With r2SCAN, we obtain for F6 Ir1 Li1 Pd1 [#163] a ΔE_f of -1.89 eV/atom. Calculations on Al2 Fe1 Ga1 La1 [#123] with r2SCAN yield a cell volume per atom of 19.4 A^3/atom. With r²SCAN+rVV10, we obtain for Cl8 Hg2 K1 Tl1 [#2] an energy above the convex hull of 40 meV/atom, a cohesive energy E_c of 2.37 eV/atom, a D_calc of 4.53 g cm⁻³ and a formation enthalpy with spin-orbit coupling of -1.085 eV/atom. With r2SCAN, we obtain for Ge1 Ir1 La1 [#109] a N(E_F) including spin-orbit coupling of 0.40 per eV per atom. Calculations on Cd1 Cs2 P2 Rb2 [#166] with HSE06 yield a calculated minimum direct energy gap of 1.59 eV and a calculated band gap including spin-orbit coupling of 1.32 eV. With r2SCAN, we obtain for Ga1 Ge2 La1 Pd1 [#119] an orbital-resolved DOS at E_F for La 5d (eV⁻¹ per La atom) of 0.23, an orbital-resolved DOS at E_F for La 4f (eV⁻¹ per La atom) of 0.12, an orbital-resolved DOS at E_F for Pd 4d (eV⁻¹ per Pd atom) of 0.11, an orbital-resolved DOS at E_F for Ga 4s (eV⁻¹ per Ga atom) of 0.095, an orbital-resolved DOS at E_F for Ga 4p (eV⁻¹ per Ga atom) of 0.075 and an orbital-resolved DOS at E_F for Ge 4s (eV⁻¹ per Ge atom) of 0.029. Calculations on Cl8 Fe2 Na1 Tl1 [#12] with r²SCAN+U+rVV10 shifted to the HSE06 gap yield a direct absorption edge (α = 1 μm⁻¹) of 3.38 eV, a calculated energy difference ΔE (absorption onset minus band gap) of 0.05 eV, a direct absorption edge (α = 10 μm⁻¹) of 3.53 eV, an α_dir(589 nm) of 0.00 per μm and an ideal solar cell efficiency for a 0.5 μm thick absorber with direct absorption only of 1.7 %. With r²SCAN+rVV10, we obtain for Cs4OsH6 [Im-3m] an orbital-resolved DOS at E_F for Os 5d (eV⁻¹ per Os atom) of 2.62 and an orbital-resolved DOS at E_F for H 1s (eV⁻¹ per H atom) of 0.016. Calculations on MgAu3Ge [P-1] with r2SCAN yield a minimum Au–Ge interatomic distance of 2.65 Å, a minimum Au–Au interatomic distance of 2.80 Å and a minimum Mg–Au interatomic distance of 2.83 Å. With r2SCAN, we obtain for Al9 La1 Ni2 [#191] an unscreened plasma energy of the conduction electrons of 4.60 eV, a minimum Drude plasma frequency over polarization directions of 4.54 eV, a lowest plasmon excitation energy of 14.80 eV, a LSPR quality factor −ε′/ε″ (λ = 633 nm) of 0.22, an α_s (opaque sample) of 34 % and a visible light transmittance of a 10 nm film of 15 %. Calculations on Au2 Ga1 Sr1 [#166] with r2SCAN yield a wavelength of the dip in R(λ) of 430 nm and a reflectivity at the bottom of the spectral dip of 27 %. With HSE06, we obtain for Cr4 Cu1 Ge1 S8 [#216] a calculated VBM–CBM gap of 0.00 eV. With r²SCAN+U, we obtain for Ba1 Ce1 Cl4 [#15] a D_calc of 3.84 g cm⁻³. With r²SCAN+rVV10, we obtain for Bi1 Cl6 In1 Mg1 [#163] a splitting of the top two valence bands of 0.35 eV. Calculations on Cu2 Ir1 Ni1 Sc4 [#166] with r2SCAN yield a Cu 3d electron count per atom (filled states) of 9.7 and an occupied Cu 3d band centre relative to E_F of -3.40 eV. Calculations on Ag2 Cl7 Cs1 K2 [#139] with r²SCAN+rVV10 yield an interband contribution to ε_2 at 0.5 eV of 7.7, an interband contribution to ε_2 at 0.75 eV of 14, an interband contribution to ε_2 at 1 eV of 7.1, an interband contribution to ε_2 at 1.25 eV of 3.0, an interband contribution to ε_2 at 1.5 eV of 1.2 and an interband contribution to ε_2 at 2 eV of 0.63. With r2SCAN, we obtain for the 119Sn Mössbauer spectrum of O9 Sc1 Sn2 Sr3 [#164] an isomer shift (IS) at the Sn site relative to CaSnO3 or SnO2 of -0.01 mm/s, an electric quadrupole splitting at the tin nucleus of -0.04 mm/s, a principal EFG component V_zz at the Sn site of 0.48 ×10²¹ V/m² and a Sn quadrupolar asymmetry parameter η_Q of 0.00. Calculations on Ga1 O6 Sm3 [#36] with r2SCAN yield a ΔE_f of -3.37 eV/atom. Calculations on Pd4 Sc3 Zn2 [#12] with r2SCAN (remark: metallic, and in good metals electrons carry most of the heat) yield a Pugh ratio (K/G) of 3.16, a longitudinal sound velocity v_L of 4.63 km/s, a transverse wave speed c_T of 2.18 km/s, a Debye velocity of 2.46 km/s, a θ_D of 286 K and a minimum lattice thermal conductivity κ_min of 0.76 W m-1 K-1. Calculations on Cd5 Se4 Te1 [#156] with r²SCAN+rVV10 yield a mean atoms-in-molecules (AIM) charge on Cd of 0.78 e, a mean atoms-in-molecules (AIM) charge on Te of -0.61 e and a mean atoms-in-molecules (AIM) charge on Se of -0.82 e. Calculations on K1 Pa1 Pd1 Te3 [#63] with r²SCAN+rVV10 shifted to the HSE06 gap yield a static index of refraction (electronic only) of 3.15, an ε_inf of 9.90, a refractive index at 589 nm of 3.53, a zero-frequency electronic birefringence Δn(0) of 0.678, a Δn(589 nm) of 0.672 and a direct absorption edge (α = 1 μm⁻¹) of 1.44 eV. Calculations on Ca2 Cu1 Ga1 Ir1 [#44] with r2SCAN yield a Ga 4p electron count per atom (filled states) of 2.8 and an occupied Ga 4p band centre relative to E_F of -2.82 eV. Calculations on Ba6AuSe2I3 [C2/m] with r²SCAN+rVV10 yield a Ba 5p electron count per atom (filled states) of 6.0, an occupied Ba 5p band centre relative to E_F of -14.82 eV, an Au 5d electron count per atom (filled states) of 9.8, an occupied Au 5d band centre relative to E_F of -4.71 eV, a Se 4p electron count per atom (filled states) of 5.4 and an occupied Se 4p band centre relative to E_F of -3.76 eV. Calculations on La5 Rh1 Se4 [#139] with r²SCAN+rVV10 yield a minimum La–Rh interatomic distance of 2.78 Å and a minimum La–Se interatomic distance of 3.05 Å. Calculations on Hf1 Sb1 Ta1 [#139] with r2SCAN yield a mean atoms-in-molecules (AIM) charge on Hf of 1.27 e, a mean atoms-in-molecules (AIM) charge on Ta of 0.24 e and a mean atoms-in-molecules (AIM) charge on Sb of -1.51 e. With r²SCAN+U, we obtain for Ge2 O7 V1 Yb1 [#1] a ΔE_f of -2.44 eV/atom. Calculations on MnTaVO6 [P-31c] with r²SCAN+U yield a principal EFG component V_zz at the Mn site of 0.156 ×10²¹ V/m², a Mn quadrupolar asymmetry parameter η_Q of 0.00, a Mn quadrupolar coupling magnitude of 1.25 MHz, a maximum manganese nuclear quadrupole resonance (NQR) frequency of 0.374 MHz, a principal EFG component V_zz at the Ta site of 13.7 ×10²¹ V/m² and a Ta quadrupolar asymmetry parameter η_Q of 0.00. With r²SCAN+rVV10, we obtain for Ge2 S6 Sn1 [#15] an electron effective mass for density of states calculations of 0.55 m_0, an effective DOS N_c (T = 300 K) of 1e+19 cm^-3, a splitting between the lowest and second-lowest conduction bands of 0.58 eV, a m_h of 1.8 m_0, a valence-band density-of-states effective mass of 2.7 m_0 and an effective DOS N_v (T = 300 K) of 1.1e+20 cm^-3. With r²SCAN+U shifted to the HSE06 gap, we obtain for PbNi(SeO3)2 [Cmc21] a direct absorption edge (α = 1 μm⁻¹) of 4.86 eV, a calculated energy difference ΔE (absorption onset minus band gap) of 0.04 eV, a direct absorption edge (α = 10 μm⁻¹) of 5.12 eV, an α_dir(589 nm) of 0.00 per μm and an ideal solar cell efficiency for a 0.5 μm thick absorber with direct absorption only of 0.0 %. Calculations on Pd2 Pt1 Y3 [#11] with r2SCAN yield a ρ × λ (worst axis) of 26.9 ×10⁻¹⁶ Ω m². With r²SCAN+rVV10, we obtain for Y6PdBr10 [P-1] a ⟨V_Bader⟩(Y) of 16.3 Å^3, a ⟨V_Bader⟩(Pd) of 37.6 Å^3 and a ⟨V_Bader⟩(Br) of 38.4 Å^3. With r2SCAN, we obtain for La2 Mg1 Pt4 Sn3 [#115] a ⟨V_Bader⟩(La) of 23.0 Å^3, a ⟨V_Bader⟩(Mg) of 6.4 Å^3, a ⟨V_Bader⟩(Pt) of 27.8 Å^3 and a ⟨V_Bader⟩(Sn) of 20.2 Å^3.